tetragonal Sc<sub>5</sub>Sb<sub>4</sub>S (space group I4/m), spin-orbit: if heavy; the Boltzmann equation for a metal (on r2SCAN's electron-phonon coupling, with PBEsol's spin-orbit correction); ρ<sub>ph</sub>(300 K) 34.69 μΩ·cm; phonon-limited resistivity at 300 K along the most conductive direction (r2SCAN, with any spin-orbit correction) 31.45 μΩ·cm; resistivity along the most resistive direction divided by that along the least resistive (r²SCAN, any spin-orbit correction included) 1.39; electron mean free path λ at 300 K (r2SCAN, with any SOC correction) 9.2 nm; electron transport relaxation time τ<sub>tr</sub> at 300 K (Drude model, r2SCAN, incl. any SOC correction) 14.8 fs; electrical resistivity of a square nanowire 8 nm wide at 300 K (r2SCAN, with any SOC correction) 63.3 μΩ·cm
tetragonal ScTiN<sub>2</sub> (space group I4<sub>1</sub>/amd), spin-orbit: if heavy; phonons alone in r2SCAN, at 300 K; ρ<sub>ph</sub>(300 K) 23.00 μΩ·cm; electron mean free path λ at 300 K (r2SCAN, with any SOC correction) 4.8 nm
Ta2Nb2C3 (space group R-3m), spin-orbit: if heavy; the Boltzmann equation for a metal (on r2SCAN's electron-phonon coupling, with PBEsol's spin-orbit correction); ρ<sub>ph</sub>(300 K) 28.04 μΩ·cm; phonon-limited resistivity at 300 K along the most conductive direction (r2SCAN, with any spin-orbit correction) 22.97 μΩ·cm; resistivity along the most resistive direction divided by that along the least resistive (r²SCAN, any spin-orbit correction included) 2.19; electron mean free path λ at 300 K (r2SCAN, with any SOC correction) 7.7 nm; electron transport relaxation time τ<sub>tr</sub> at 300 K (Drude model, r2SCAN, incl. any SOC correction) 13.5 fs; electrical resistivity of a square nanowire 8 nm wide at 300 K (r2SCAN, with any SOC correction) 41.8 μΩ·cm
tetragonal NiZnAl<sub>4</sub> (space group I4/mcm), spin-orbit: if heavy; phonons alone in r2SCAN, at 300 K; ρ<sub>ph</sub>(300 K) 16.38 μΩ·cm; electronic mean free path ℓ at T = 300 K 9.6 nm
orthorhombic Ca<sub>2</sub>Ru<sub>2</sub>Al (space group Immm), spin-orbit: if heavy; phonons alone in r2SCAN, at 300 K; ρ<sub>ph</sub>(300 K) 16.63 μΩ·cm; electronic mean free path ℓ at T = 300 K 9.7 nm
cubic WSi (space group P2<sub>1</sub>3), spin-orbit: if heavy; the Boltzmann equation for a metal (on r2SCAN's electron-phonon coupling, with PBEsol's spin-orbit correction); ρ<sub>ph</sub>(300 K) 88.29 μΩ·cm; phonon-limited resistivity at 300 K along the most conductive direction (r2SCAN, with any spin-orbit correction) 88.29 μΩ·cm; resistivity along the most resistive direction divided by that along the least resistive (r²SCAN, any spin-orbit correction included) 1.00; electron mean free path λ at 300 K (r2SCAN, with any SOC correction) 1.6 nm; electron transport relaxation time τ<sub>tr</sub> at 300 K (Drude model, r2SCAN, incl. any SOC correction) 4.0 fs; electrical resistivity of a square nanowire 8 nm wide at 300 K (r2SCAN, with any SOC correction) 97.1 μΩ·cm
monoclinic MgZr<sub>4</sub>N<sub>5</sub> (space group C2/m), spin-orbit: if heavy; phonons alone in r2SCAN, at 300 K; ρ<sub>ph</sub>(300 K) 26.79 μΩ·cm; electron mean free path λ at 300 K (r2SCAN, with any SOC correction) 4.8 nm
rhombohedral Hf<sub>2</sub>Nb<sub>2</sub>C<sub>3</sub> (space group R-3m), spin-orbit: if heavy; the Boltzmann equation for a metal (on r2SCAN's electron-phonon coupling, with PBEsol's spin-orbit correction); ρ<sub>ph</sub>(300 K) 21.68 μΩ·cm; phonon-limited resistivity at 300 K along the most conductive direction (r2SCAN, with any spin-orbit correction) 20.50 μΩ·cm; resistivity along the most resistive direction divided by that along the least resistive (r²SCAN, any spin-orbit correction included) 1.19; electron mean free path λ at 300 K (r2SCAN, with any SOC correction) 9.7 nm; electron transport relaxation time τ<sub>tr</sub> at 300 K (Drude model, r2SCAN, incl. any SOC correction) 15.7 fs; electrical resistivity of a square nanowire 8 nm wide at 300 K (r2SCAN, with any SOC correction) 42.6 μΩ·cm
rhombohedral Fe<sub>5</sub>Ni<sub>2</sub> (space group R-3m); phonons alone in PBEsol, with the spins held in order, at 300 K; ρ<sub>ph</sub>(300 K) 4.62 μΩ·cm; phonon-limited electron mean free path at 300 K 35.1 nm
hexagonal Zr<sub>4</sub>GaC<sub>2</sub> (space group P6<sub>3</sub>/mmc), spin-orbit: if heavy; phonons alone in r2SCAN, at 300 K; ρ<sub>ph</sub>(300 K) 41.81 μΩ·cm; electronic mean free path ℓ at T = 300 K 7.2 nm
monoclinic Ca<sub>2</sub>Al<sub>3</sub>Ge (space group Cm), spin-orbit: if heavy; phonons alone in r2SCAN, at 300 K; ρ<sub>ph</sub>(300 K) 46.34 μΩ·cm; electronic mean free path ℓ at T = 300 K 5.0 nm
rhombohedral Rh<sub>4</sub>Sn<sub>3</sub>As (space group R3), spin-orbit: if heavy; the Boltzmann equation for a metal (on r2SCAN's electron-phonon coupling, with PBEsol's spin-orbit correction); ρ<sub>ph</sub>(300 K) 69.23 μΩ·cm; phonon-limited resistivity at 300 K along the most conductive direction (r2SCAN, with any spin-orbit correction) 58.87 μΩ·cm; resistivity along the most resistive direction divided by that along the least resistive (r²SCAN, any spin-orbit correction included) 1.29; electron mean free path λ at 300 K (r2SCAN, with any SOC correction) 3.6 nm; electron transport relaxation time τ<sub>tr</sub> at 300 K (Drude model, r2SCAN, incl. any SOC correction) 7.8 fs; electrical resistivity of a square nanowire 8 nm wide at 300 K (r2SCAN, with any SOC correction) 74.5 μΩ·cm
monoclinic Y<sub>3</sub>P<sub>2</sub>Se (space group C2/m), spin-orbit: if heavy; phonons alone in r2SCAN, at 300 K; ρ<sub>ph</sub>(300 K) 15.67 μΩ·cm; electron mean free path λ at 300 K (r2SCAN, with any SOC correction) 13.9 nm
rhombohedral Sc<sub>4</sub>AsSe<sub>3</sub> (space group R-3m), spin-orbit: if heavy; phonons alone in r2SCAN, at 300 K; ρ<sub>ph</sub>(300 K) 42.08 μΩ·cm; electron mean free path λ at 300 K (r2SCAN, with any SOC correction) 4.0 nm
cubic Sc<sub>3</sub>MgRh<sub>4</sub> (space group Im-3m), spin-orbit: if heavy; phonons alone in r2SCAN, at 300 K; ρ<sub>ph</sub>(300 K) 4.99 μΩ·cm; electronic mean free path ℓ at T = 300 K 31.7 nm
tetragonal Ti<sub>4</sub>CO (space group I-4m2), spin-orbit: if heavy; phonons alone in r2SCAN, at 300 K; ρ<sub>ph</sub>(300 K) 64.47 μΩ·cm; electron mean free path λ at 300 K (r2SCAN, with any SOC correction) 3.3 nm